{"formula": "SmNiIn", "sg": "P-62m", "xc": "r2SCAN", "absorption of a small sphere in water (400 to 700 nm) [μm²/μm³]": 15, "absorption of a small sphere in water (700 to 1350 nm) [μm²/μm³]": 6.0}
{"formula": "ScTa4S8", "sg": "P63/mmc", "xc": "r2SCAN", "absorption of a small sphere in water (400 to 700 nm) [μm²/μm³]": 8.5, "absorption of a small sphere in water (700 to 1350 nm) [μm²/μm³]": 1.9}
{"formula": "Y4Cu2AuSb8", "sg": "I-42m", "xc": "r2SCAN", "absorption of a small sphere in water (400 to 700 nm) [μm²/μm³]": 14, "absorption of a small sphere in water (700 to 1350 nm) [μm²/μm³]": 7.0}
{"formula": "MgPtSn2", "sg": "Cmcm", "xc": "r2SCAN", "absorption of a small sphere in water (400 to 700 nm) [μm²/μm³]": 12, "absorption of a small sphere in water (700 to 1350 nm) [μm²/μm³]": 4.0}
{"formula": "B2 NiIn", "xc": "r2SCAN", "absorption of a small sphere in water (400 to 700 nm) [μm²/μm³]": 18, "absorption of a small sphere in water (700 to 1350 nm) [μm²/μm³]": 11}
{"formula": "LaIrSn3", "sg": "Pmn2_1", "xc": "r2SCAN", "absorption of a small sphere in water (400 to 700 nm) [μm²/μm³]": 12, "absorption of a small sphere in water (700 to 1350 nm) [μm²/μm³]": 4.9}
{"formula": "Y2Au2Sn", "sg": "P4/mbm", "xc": "r2SCAN", "absorption of a small sphere in water (400 to 700 nm) [μm²/μm³]": 17, "absorption of a small sphere in water (700 to 1350 nm) [μm²/μm³]": 4.0}
{"formula": "TmPt2B", "sg": "P6_222", "xc": "r2SCAN", "absorption of a small sphere in water (400 to 700 nm) [μm²/μm³]": 14, "absorption of a small sphere in water (700 to 1350 nm) [μm²/μm³]": 4.6}
{"formula": "CaMg2Au4", "sg": "Immm", "xc": "r2SCAN", "absorption of a small sphere in water (400 to 700 nm) [μm²/μm³]": 23, "absorption of a small sphere in water (700 to 1350 nm) [μm²/μm³]": 4.3}
{"formula": "ordered LaAg2In0.5Ga1.5", "sg": "P-4m2", "xc": "r2SCAN", "absorption of a small sphere in water (400 to 700 nm) [μm²/μm³]": 23, "absorption of a small sphere in water (700 to 1350 nm) [μm²/μm³]": 6.1}
{"formula": "Ca3Rh7B2", "sg": "R-3m", "xc": "r2SCAN", "absorption of a small sphere in water (400 to 700 nm) [μm²/μm³]": 21, "absorption of a small sphere in water (700 to 1350 nm) [μm²/μm³]": 3.5}
{"formula": "AuAl", "sg": "Pnma", "xc": "r2SCAN", "absorption of a small sphere in water (400 to 700 nm) [μm²/μm³]": 11, "absorption of a small sphere in water (700 to 1350 nm) [μm²/μm³]": 4.2}
{"formula": "BaAgAl2", "sg": "R-3m", "xc": "r2SCAN", "absorption of a small sphere in water (400 to 700 nm) [μm²/μm³]": 18, "absorption of a small sphere in water (700 to 1350 nm) [μm²/μm³]": 9.0}
{"formula": "Tl3BiTe", "sg": "P2_1/m", "xc": "r2SCAN+rVV10", "absorption of a small sphere in water (400 to 700 nm) [μm²/μm³]": 10, "absorption of a small sphere in water (700 to 1350 nm) [μm²/μm³]": 2.7}
{"formula": "Sc2Pd9Zn", "sg": "P4/mmm", "xc": "r2SCAN", "absorption of a small sphere in water (400 to 700 nm) [μm²/μm³]": 10, "absorption of a small sphere in water (700 to 1350 nm) [μm²/μm³]": 6.9}
{"formula": "ZrW14Mo", "sg": "Cmmm", "xc": "r2SCAN", "absorption of a small sphere in water (400 to 700 nm) [μm²/μm³]": 11, "absorption of a small sphere in water (700 to 1350 nm) [μm²/μm³]": 4.3}
{"formula": "ZrTaB4", "sg": "P6/mmm", "xc": "r2SCAN", "absorption of a small sphere in water (400 to 700 nm) [μm²/μm³]": 19, "absorption of a small sphere in water (700 to 1350 nm) [μm²/μm³]": 4.5}
{"formula": "SrPt2Zn2", "sg": "P4/nmm", "xc": "r2SCAN", "absorption of a small sphere in water (400 to 700 nm) [μm²/μm³]": 20, "absorption of a small sphere in water (700 to 1350 nm) [μm²/μm³]": 4.6}
{"formula": "Ba6Ag5Au", "sg": "Cmmm", "xc": "r2SCAN", "absorption of a small sphere in water (400 to 700 nm) [μm²/μm³]": 21, "absorption of a small sphere in water (700 to 1350 nm) [μm²/μm³]": 18}
{"formula": "Nb4AuC2", "sg": "Cmcm", "xc": "r2SCAN", "absorption of a small sphere in water (400 to 700 nm) [μm²/μm³]": 13, "absorption of a small sphere in water (700 to 1350 nm) [μm²/μm³]": 4.2}
{"formula": "Sr2GaTiO6", "sg": "Fm-3m", "xc": "r2SCAN", "absorption of a small sphere in water (400 to 700 nm) [μm²/μm³]": 1.2, "absorption of a small sphere in water (700 to 1350 nm) [μm²/μm³]": 16}
{"formula": "ZrCu2Zn9", "sg": "P6/mmm", "xc": "r2SCAN", "absorption of a small sphere in water (400 to 700 nm) [μm²/μm³]": 8.9, "absorption of a small sphere in water (700 to 1350 nm) [μm²/μm³]": 3.9}
{"formula": "Ba4PtCu3", "sg": "Pmm2", "xc": "r2SCAN", "absorption of a small sphere in water (400 to 700 nm) [μm²/μm³]": 25, "absorption of a small sphere in water (700 to 1350 nm) [μm²/μm³]": 8.4}
{"formula": "Sc2Mg3Hf2", "sg": "Cmmm", "xc": "r2SCAN", "absorption of a small sphere in water (400 to 700 nm) [μm²/μm³]": 16, "absorption of a small sphere in water (700 to 1350 nm) [μm²/μm³]": 3.3}
{"formula": "Ti3AgC", "sg": "Cmcm", "xc": "r2SCAN", "absorption of a small sphere in water (400 to 700 nm) [μm²/μm³]": 18, "absorption of a small sphere in water (700 to 1350 nm) [μm²/μm³]": 5.5}
{"formula": "YHf2B6", "sg": "P6/mmm", "xc": "r2SCAN", "absorption of a small sphere in water (400 to 700 nm) [μm²/μm³]": 12, "absorption of a small sphere in water (700 to 1350 nm) [μm²/μm³]": 9.5}
{"formula": "YZnSn2", "sg": "P4/mmm", "xc": "r2SCAN", "absorption of a small sphere in water (400 to 700 nm) [μm²/μm³]": 13, "absorption of a small sphere in water (700 to 1350 nm) [μm²/μm³]": 3.3}
{"formula": "La5AsS4", "sg": "I4/mmm", "xc": "r2SCAN+rVV10", "absorption of a small sphere in water (400 to 700 nm) [μm²/μm³]": 24, "absorption of a small sphere in water (700 to 1350 nm) [μm²/μm³]": 26}
{"formula": "Zr2NiRhCu2In2", "sg": "P-4m2", "xc": "r2SCAN", "absorption of a small sphere in water (400 to 700 nm) [μm²/μm³]": 13, "absorption of a small sphere in water (700 to 1350 nm) [μm²/μm³]": 6.0}
{"formula": "Ni3Cu", "sg": "Cmmm", "xc": "r2SCAN", "absorption of a small sphere in water (400 to 700 nm) [μm²/μm³]": 18, "absorption of a small sphere in water (700 to 1350 nm) [μm²/μm³]": 3.6}
{"formula": "ζ-V4C3", "xc": "r2SCAN", "absorption of a small sphere in water (400 to 700 nm) [μm²/μm³]": 13, "absorption of a small sphere in water (700 to 1350 nm) [μm²/μm³]": 3.7}
{"formula": "W-phase YMgZn2", "xc": "r2SCAN", "absorption of a small sphere in water (400 to 700 nm) [μm²/μm³]": 13, "absorption of a small sphere in water (700 to 1350 nm) [μm²/μm³]": 6.5}